Simulation summary

Task: estimate the optB88-vdW//r2SCAN+rVV10 result for HfI4 adsorbed on a full inhibitor layer of acetic acid (bound by AcOH → C2H3O2* + ½ H2; 6.7 per nm²) on bare (111) face of copper (in-plane cell area 1.48 nm²) (remark: not checked against measurements).
Answer: molecular adsorption energy (negative if bound) -0.58 eV

Q: What does optB88-vdW//r2SCAN+rVV10 give for H2 adsorbed on a full inhibitor layer of methanesulfonic acid (bound by MeSO3H + NH2* → CH3SO3* + NH3; 3.4 per nm²) on amorphous Si3N4 with 4.3 NH2 and 4.3 NH per nm² (1.16 nm² cell) (remark: r2SCAN+rVV10 missed its lab check on layers' densities and losses; one patch of a glass that a learned potential made; the slab has a lower form)?
A: The molecular adsorption energy (negative if bound) is -0.09 eV.